Computed values

According to SevenNet-0+D3(BJ) (machine-learned potential), Cd2Mg2S7Zn3 (R3m) has a ΔEf of -0.97 eV per atom.
At the LDA level, CaLaMoO6Tl (F-43m) (remark: doubtful: it includes the strain energy of another functional's geometry) shows a ΔEf of -2.50 eV per atom.
According to MACE-MPA-0+D3(BJ) (machine-learned potential), O7Sc3Ta (C2221) has a ΔEf of -3.49 eV per atom.
According to r2SCAN, Y2HfGeO7 (Cm) has a ΔEf of -3.21 eV per atom.